RPBE gives Cl_Cu at the (211) twin boundary in θ-CuAl2 (one segregated atom for every 0.74 nm² of boundary) (remark: not checked against measurements; may depend strongly on the coverage; the solute relaxes over 1 Å off that site) a segregation energy from its most stable form, off the lattice sites beside an empty Cu site, in bulk CuAl2 (negative if bound) (most stable site) of -0.67 eV.